First-principles data

1. Ca3AsP in P21/c: r2SCAN+rVV10 rms displacement at 298 K (P, a) 0.096 Å, rms displacement at 298 K (P, b) 0.092 Å, rms displacement at 298 K (P, c) 0.097 Å
2. Sr2BiRuO6 in P21/c: r²SCAN rms displacement at 298 K (Ru, a) 0.060 Å, rms displacement at 298 K (Ru, b) 0.058 Å, rms displacement at 298 K (Ru, c) 0.061 Å, rms displacement at 298 K (O, a) 0.103 Å, rms displacement at 298 K (O, b) 0.104 Å, rms displacement at 298 K (O, c) 0.107 Å
3. BaLaAgSe2S in Cmcm: r2SCAN+rVV10 rms displacement at 298 K (S, a) 0.092 Å, rms displacement at 298 K (S, b) 0.103 Å, rms displacement at 298 K (S, c) 0.089 Å
4. RbNH2SO3 in Pbca: r²SCAN rms displacement at 298 K (H, a) 0.194 Å, rms displacement at 298 K (H, b) 0.185 Å, rms displacement at 298 K (H, c) 0.208 Å, rms displacement at 298 K (S, a) 0.115 Å, rms displacement at 298 K (S, b) 0.128 Å, rms displacement at 298 K (S, c) 0.124 Å
5. Fr2TcF6 in P-3m1: r²SCAN rms displacement at 298 K (Fr, c) 0.155 Å, rms displacement at 298 K (Fr, perpendicular to c) 0.138 Å, rms displacement at 298 K (Tc, c) 0.132 Å, rms displacement at 298 K (Tc, perpendicular to c) 0.116 Å, rms displacement at 298 K (F, c) 0.172 Å, rms displacement at 298 K (F, perpendicular to c) 0.157 Å
6. BaLaMnNbO6 in P1: r2SCAN+U rms displacement at 298 K (O, a) 0.094 Å, rms displacement at 298 K (O, b) 0.096 Å, rms displacement at 298 K (O, c) 0.096 Å
7. BaCrF5 in P212121: r2SCAN+U rms displacement at 298 K (F, a) 0.122 Å, rms displacement at 298 K (F, b) 0.117 Å, rms displacement at 298 K (F, c) 0.112 Å
8. GaMoO3 in C2/c: r2SCAN+U rms displacement at 298 K (O, a) 0.092 Å, rms displacement at 298 K (O, b) 0.092 Å, rms displacement at 298 K (O, c) 0.084 Å
9. LaDy3S6 in P21/m: r²SCAN rms displacement at 298 K (S, a) 0.088 Å, rms displacement at 298 K (S, b) 0.087 Å, rms displacement at 298 K (S, c) 0.086 Å
10. Na2AgAs in Cmcm: r²SCAN rms displacement at 298 K (As, a) 0.130 Å, rms displacement at 298 K (As, b) 0.100 Å, rms displacement at 298 K (As, c) 0.117 Å
11. Pd(BF4)F in P4/n: r²SCAN rms displacement at 298 K (Pd, c) 0.082 Å, rms displacement at 298 K (Pd, perpendicular to c) 0.101 Å, rms displacement at 298 K (B, c) 0.129 Å, rms displacement at 298 K (B, perpendicular to c) 0.108 Å, rms displacement at 298 K (F, c) 0.142 Å, rms displacement at 298 K (F, perpendicular to c) 0.146 Å
12. perovskite YGaO3: r²SCAN rms displacement at 298 K (O, a) 0.071 Å, rms displacement at 298 K (O, b) 0.073 Å, rms displacement at 298 K (O, c) 0.072 Å
13. Sm3CuSiS7 in P63: r²SCAN rms displacement at 298 K (S, c) 0.088 Å, rms displacement at 298 K (S, perpendicular to c) 0.085 Å
14. SmPO4 in P21/c: r²SCAN rms displacement at 298 K (O, a) 0.082 Å, rms displacement at 298 K (O, b) 0.088 Å, rms displacement at 298 K (O, c) 0.085 Å
15. Ba2BeP2 in Ibam: r2SCAN+rVV10 rms displacement at 298 K (P, a) 0.102 Å, rms displacement at 298 K (P, b) 0.101 Å, rms displacement at 298 K (P, c) 0.091 Å
16. Ca5SnSe6 in C2/m: r2SCAN+rVV10 rms displacement at 298 K (Ca, a) 0.100 Å, rms displacement at 298 K (Ca, b) 0.100 Å, rms displacement at 298 K (Ca, c) 0.100 Å, rms displacement at 298 K (Sn, a) 0.109 Å, rms displacement at 298 K (Sn, b) 0.110 Å, rms displacement at 298 K (Sn, c) 0.109 Å